Calculations on silicon-site antimony in β-Si3N4 (charge state 0, total spin 1/2, point group approx. Cs) with DD-PBE0 on HSE06 geometries (remark: this charge is never the stable one) yield a net spin on all the N atoms of 0.61 electrons, a net spin on all the Sb atoms of 0.32 electrons and a net spin on all the Si atoms of 0.07 electrons.